Simulation summary

[rev-vdW-DF2] the reaction SiHCl3* → SiHCl2* + Cl* on Si-terminated CoSi2(111) precovered with 2.7 Me-amd per nm², 1.49 nm² cell, Me-amd: N,N'-dimethylacetamidinate (remark: the layer has a lower arrangement that the search missed; the barrier may be too low, as DFT didn't follow the whole path): Si-Cl bond length in the transition state (breaking bond) = 2.54 angstrom, magnitude of the TS imaginary frequency with the slab atoms held fixed = 171 cm⁻¹, net QTAIM charge on the adsorbate in the transition state = -0.75 e, zero-point vibrational energy correction to the forward reaction barrier = -0.08 eV
[rev-vdW-DF2] SiCl₂(a) → SiCl(a) + Cl(a) on Si-terminated Mo₃Si(110) predosed to a coverage of 8.9 C atoms/nm², 1.35 nm² surface supercell (remark: the saddle has no imaginary mode on a rigid slab; the surface itself rearranges; may include a further rebuilding of the surface): Si-Cl bond length in the transition state (breaking bond) = 3.15 angstrom, net QTAIM charge on the adsorbate in the transition state = -0.77 e, zero-point vibrational energy correction to the forward reaction barrier = -0.02 eV
[rev-vdW-DF2] step SiH₂Cl₂* → SiH₂Cl* + Cl* on Cp-precovered CoSi(100) (Co/Si termination, 1.9 Cp nm⁻²), 1.56 nm² surface supercell (remark: the barrier may be too high, as the path starts above the reactants' lowest state): Si-Cl bond length in the transition state (breaking bond) = 2.82 angstrom, magnitude of the TS imaginary frequency with the slab atoms held fixed = 36 cm⁻¹, net QTAIM charge on the adsorbate in the transition state = -0.54 e, zero-point vibrational energy correction to the forward reaction barrier = -0.01 eV
[rev-vdW-DF2] the reaction SiCl4* → SiCl3* + Cl* on Si-terminated PtSi(011) (axes b < a < c) precovered with 17.7 Pt per nm², 1.58 nm² cell (remark: the saddle is mainly another motion than the bond's breaking): Si-Cl bond length in the transition state (breaking bond) = 2.10 angstrom, magnitude of the TS imaginary frequency with the slab atoms held fixed = 75 cm⁻¹, net QTAIM charge on the adsorbate in the transition state = 0.07 e, zero-point vibrational energy correction to the forward reaction barrier = -0.01 eV